Computed values

Crystal  Symmetry  Case  measured  Functional  Remark  Surface energy [J/m2]
ZrMoSi  Pnma  (100) surface, 13.9 Å film  -  DFT (PBEsol)  -  3.10
BaPtGa3(100) surface  No. 107  8.9 Å slab  -  DFT (PBEsol)  -  0.90
Ta3W  R-3m  (0001) surface, 4.7 Å film  -  HSE06 hybrid DFT  doubtful: it includes the strain energy of another functional's geometry  3.23
RbTlCdSe2(010) surface  No. 12  4.4 Å slab  -  DFT (PBEsol)  -  0.25
K2TiBr4I2  C2/m  (001) surface, 6.2 Å film  -  rev-vdW-DF2  doubtful: it includes the strain energy of another functional's geometry  0.13
RbHgBr3(001) surface  No. 12  10.2 Å slab  -  SevenNet-0 (machine-learned potential)  -  0.06
Ga3PAs2(110) surface  No. 36  11.6 Å slab  -  HSE12  doubtful: it includes the strain energy of another functional's geometry  0.65
Au8Ge(110) surface  No. 139  18.5 Å slab  -  HSE06 hybrid DFT  doubtful: it includes the strain energy of another functional's geometry  0.97
Fe2CoPd3(110) surface  No. 123  5.6 Å slab  -  HSE12s  doubtful: it includes the strain energy of another functional's geometry  1.47
alpha-tantalum metal(001) surface  -  4.9 Å slab  Ta (bcc, Im-3m): mean surface energy = 2.8 J/m²  r2SCAN meta-GGA  -  2.68
TaNbWMo3(001) surface  No. 11  8.5 Å slab  -  HSE06 hybrid DFT  doubtful: it includes the strain energy of another functional's geometry  3.67
thallium(I) periodate (TlIO4)  No. 88  (001)-oriented surface, 12.6 Å slab  -  PET-MAD-S 1.6 (machine-learned potential)  -  0.20
Ti6RhCu(100) surface  No. 139  4.3 Å slab  -  r2SCAN meta-GGA  -  1.90
LaRuCoB2(100) surface  No. 119  9.4 Å slab  -  r2SCAN meta-GGA  -  2.24
Mn4Co3Ni(100) surface  No. 139  6.0 Å slab  -  r2SCAN+rVV10  doubtful: it includes the strain energy of another functional's geometry  2.66
Au2Al(100) surface  No. 62  13.6 Å slab  -  MACE-MPA-0 (machine-learned potential)  -  0.93